Calculated properties

| Crystal | Space group | System | Functional | Remark | Result |
|---|---|---|---|---|---|
| monoclinic HfO2 | - | complex formed by Ta at the Hf position and Sc at the Hf position, most favourable atomic arrangement for each defect charge | HSEsol | the supercell may bias an open shell's anisotropy; not checked against measurements | dE_f/dε_∥ ((001) biaxial strain, tension positive, charge state +1, E_F = E_VBM) 76 meV/%; formation energy change per unit tensile strain under [100] uniaxial stress, q = +1, E_F at the valence band maximum 38 meV/% |
| rhombohedral AlLaO3 | No. 167 | complex formed by a missing La atom and N at the O position, most favourable atomic arrangement for each defect charge | DFT (r2SCAN) | rough, as the host's stress is far from linear; the supercell may bias an open shell's anisotropy; not checked against measurements | dE_f/dε_∥ ((001) biaxial strain, tension positive, charge state -3, E_F = E_VBM) 5 meV/%; strain sensitivity of the defect formation energy under [100] uniaxial tensile stress, signed minimum over orientations (q = -3, Fermi level at VBM) -40 meV/%; formation energy change per unit tensile strain under [100] uniaxial stress, highest value over orientations, q = -3, E_F at the valence band maximum 22 meV/% |
| alpha-CaF2 | - | complex formed by interstitial F and interstitial F, most favourable atomic arrangement for each defect charge | DFT (r2SCAN) | the spin is unsure; the supercell may bias an open shell's anisotropy; not checked against measurements | biaxial strain coefficient of the defect formation energy ((001) plane, tensile positive), lowest value over all orientations, charge state +1, Fermi energy at the valence-band edge -160 meV/%; largest (most positive) strain derivative of the formation energy among defect orientations, (001) biaxial tension, charge state +1, Fermi level at the valence band maximum -137 meV/%; strain sensitivity of the defect formation energy under [110] uniaxial tensile stress, signed minimum over orientations (q = +1, Fermi level at VBM) -50 meV/%; formation energy change per unit tensile strain under [110] uniaxial stress, highest value over orientations, q = +1, E_F at the valence band maximum -23 meV/% |
| cubic Y2O3 | No. 206 | Ti at the Y position, most favourable atomic arrangement for each defect charge | DFT (r2SCAN) | the supercell may bias an open shell's anisotropy; not checked against measurements | dE_f/dε for biaxial strain in the (001) plane, tension positive, q = 0 99 meV/%; strain sensitivity of the defect formation energy under [110] uniaxial tensile stress, signed minimum over orientations (q = 0) 37 meV/%; strain derivative of the defect formation energy for uniaxial stress along [110] (tensile strain positive), charge state 0, maximum over defect orientations 43 meV/% |
| corundum (Al2O3) | - | complex formed by an interstitial Cu atom and Ca at the Al position, most favourable atomic arrangement for each defect charge | DFT (r2SCAN) | the supercell may bias an open shell's anisotropy; not checked against measurements | dE_f/dε_∥ ((001) biaxial strain, tension positive, charge state +2, E_F = E_VBM) -362 meV/%; strain sensitivity of the defect formation energy under [100] uniaxial tensile stress, signed minimum over orientations (q = +2, Fermi level at VBM) -141 meV/%; formation energy change per unit tensile strain under [100] uniaxial stress, highest value over orientations, q = +2, E_F at the valence band maximum -119 meV/% |
| low quartz (SiO2) | - | complex formed by Hf at the Si position and Hf at the Si position, most favourable atomic arrangement for each defect charge | DFT (r2SCAN) | the supercell may bias an open shell's anisotropy; not checked against measurements | dE_f/dε_∥ ((001) biaxial strain, tension positive, charge state -1, E_F = E_VBM) -192 meV/%; strain sensitivity of the defect formation energy under [100] uniaxial tensile stress, signed minimum over orientations (q = -1, Fermi level at VBM) -129 meV/%; formation energy change per unit tensile strain under [100] uniaxial stress, highest value over orientations, q = -1, E_F at the valence band maximum -50 meV/% |
| monoclinic ZrO2 | - | complex formed by Y at the Zr position and Nb at the Zr position, most favourable atomic arrangement for each defect charge | HSEsol | the supercell may bias an open shell's anisotropy; not checked against measurements | dE_f/dε_∥ ((001) biaxial strain, tension positive, charge state -1, E_F = E_VBM) -97 meV/%; formation energy change per unit tensile strain under [100] uniaxial stress, q = -1, E_F at the valence band maximum -72 meV/% |
| rutile SnO2 | No. 136 | complex formed by a missing Sn atom and Nb at the Sn position, most favourable atomic arrangement for each defect charge | hybrid DFT (HSE06) | the supercell may bias an open shell's anisotropy; not checked against measurements | dE_f/dε_∥ ((001) biaxial strain, tension positive, charge state -2, E_F = E_VBM) -185 meV/%; strain sensitivity of the defect formation energy under [100] uniaxial tensile stress, signed minimum over orientations (q = -2, Fermi level at VBM) -47 meV/%; formation energy change per unit tensile strain under [100] uniaxial stress, highest value over orientations, q = -2, E_F at the valence band maximum -31 meV/% |
| Si2N2O | No. 36 | complex formed by P at the Si position and B at the Si position, most favourable atomic arrangement for each defect charge | DFT (r2SCAN) | the supercell may bias an open shell's anisotropy; not checked against measurements | dE_f/dε_∥ ((001) biaxial strain, tension positive, charge state +1, E_F = E_VBM) 272 meV/%; formation energy change per unit tensile strain under [100] uniaxial stress, q = +1, E_F at the valence band maximum 121 meV/% |
| beta-Ga2O3 | - | complex formed by Zn at the Ga position and Hf at the Ga position, most favourable atomic arrangement for each defect charge | DFT (r2SCAN) | the supercell may bias an open shell's anisotropy; not checked against measurements | dE_f/dε_∥ ((001) biaxial strain, tension positive, charge state +1, E_F = E_VBM) -208 meV/%; formation energy change per unit tensile strain under [100] uniaxial stress, q = +1, E_F at the valence band maximum -59 meV/% |
| hafnon (HfSiO4) | - | complex formed by a Si antisite on the Hf site and Al at the Si position, most favourable atomic arrangement for each defect charge | hybrid DFT (HSE06) | the supercell may bias an open shell's anisotropy; not checked against measurements | dE_f/dε_∥ ((001) biaxial strain, tension positive, charge state -2, E_F = E_VBM) -66 meV/%; strain sensitivity of the defect formation energy under [100] uniaxial tensile stress, signed minimum over orientations (q = -2, Fermi level at VBM) -65 meV/%; formation energy change per unit tensile strain under [100] uniaxial stress, highest value over orientations, q = -2, E_F at the valence band maximum 3 meV/% |
| rock-salt MgO | - | complex formed by Li at the Mg position and Li at the Mg position, most favourable atomic arrangement for each defect charge | DD-r2SCAN | the supercell may bias an open shell's anisotropy; not checked against measurements | biaxial strain coefficient of the defect formation energy ((001) plane, tensile positive), lowest value over all orientations, charge state 0 -53 meV/%; biaxial strain coefficient of the defect formation energy ((001) plane, tensile positive), highest value over all orientations, charge state 0 -11 meV/%; strain sensitivity of the defect formation energy under [110] uniaxial tensile stress, signed minimum over orientations (q = 0) -78 meV/%; strain derivative of the defect formation energy for uniaxial stress along [110] (tensile strain positive), charge state 0, maximum over defect orientations 28 meV/% |
| bixbyite In2O3 | - | complex formed by N at the O position and Mg at the In position, most favourable atomic arrangement for each defect charge | DD-r2SCAN | the pair may not be bound; the supercell may bias an open shell's anisotropy; not checked against measurements | biaxial strain coefficient of the defect formation energy ((001) plane, tensile positive), lowest value over all orientations, charge state -1, Fermi energy at the valence-band edge -1 meV/%; largest (most positive) strain derivative of the formation energy among defect orientations, (001) biaxial tension, charge state -1, Fermi level at the valence band maximum 20 meV/%; strain sensitivity of the defect formation energy under [110] uniaxial tensile stress, signed minimum over orientations (q = -1, Fermi level at VBM) -6 meV/%; formation energy change per unit tensile strain under [110] uniaxial stress, highest value over orientations, q = -1, E_F at the valence band maximum 9 meV/% |
| ordered Hf0.5Zr0.5O2 | No. 7 | complex formed by Ti at the Hf position and Al at the Zr position, ordered alloy, lowest-energy configuration for each charge state | DD-r2SCAN | the pair may not be bound; the supercell may bias an open shell's anisotropy; not checked against measurements | dE_f/dε_∥ ((001) biaxial strain, tension positive, charge state -3, E_F = E_VBM) -10 meV/%; formation energy change per unit tensile strain under [100] uniaxial stress, q = -3, E_F at the valence band maximum 12 meV/% |